DFT results

formula	space group	system	theory	remark	result
monoclinic HfSn3O8	P2	neutral O vacancy (site 1 of 4), 24 atoms per supercell, pure elements as reference	SevenNet-0 (machine-learned potential)	-	E_f 4.3 eV
monoclinic W3P	C2	S replacing P, sublattice concentration 1/8	PBEsol	-	substitution energy E_sub 1.3 eV
Ca2CuO3	Immm	Zr substituting for Ca, 1 in 10	r²SCAN	-	a-axis lattice constant 3.204 Å; unit-cell edge length b 3.724 Å; cell parameter along the c axis 12.46 Å; ⟨d⟩ from the doped site to its 7 NNs 2.227 Å; ΔV/V (per-atom volumes) -0.073 %
tetragonal V4Pd5	I4/mmm	-	HSE06	doubtful: it includes the strain energy of another functional's geometry	enthalpy of formation -0.2 eV atom⁻¹
FrAt	Pm-3m	(110) surface, 9.9 Å film	HSE06	-	ionization potential 5.2 eV
orthorhombic CdHgOSe	Pca21	Cu replacing Hg, sublattice concentration 1/8	optB88-vdW	doubtful: the run may have ended in a false, metastable or unconverged electronic or spin state	total magnetic moment per cell 0.000 μ_B; maximum spin magnetic moment on a single atom 0.000 μ_B
Fe5O8	C2/m	(100) surface, 14.3 Å film	r²SCAN	-	work function Φ 4.4 eV
B7N4P3	Cm	sheet, 2 layers	r2SCAN+D3(BJ)	-	cleavage energy E_cl 0.4 J m-2
hexagonal LaZnAsN	P63mc	neutral N-on-As antisite defect, 32 atoms per supercell, pure elements as reference	PBEsol	-	E_f 1.4 eV
orthorhombic TaIr	Pmma	-	TM	-	density of electronic states g(E) within roughly 0.4 eV on either side of the Fermi level 0.768 states/eV per atom
monoclinic CuNi3Sn2Sb	Cm	-	PBEsol+DMFT	-	max. long-lived d moment (PM state) 0.045 μ_B; maximum instantaneous local moment of a d shell 0.960 μ_B; QP mass enhancement 1.177
trigonal CdZn2S2Te (11-20) surface	P3m1	10.2 Å thick layer	PBEsol	-	CBM depth below vacuum 4.0 eV